First-principles data

HSE run on bixbyite indium(III) oxide, La(In), +2 charge state, on the C2 indium site finished: interatomic separation r(La-O) for the 2 O atoms closest to La = 2.30 Å, La–O bond-stretching force constant (2 nearest O neighbours) = 6.9 eV/Å², lanthanum–oxygen separation for the 3rd to 4th closest neighbouring oxygen atoms = 2.32 Å, radial force constant per pair for the 3rd to 4th shortest La–O distances = 5.7 eV/Å², lanthanum–oxygen separation for the 5th to 6th closest neighbouring oxygen atoms = 2.33 Å, k_stretch(La–O) for the 5th–6th nearest O = 6.7 eV/Å²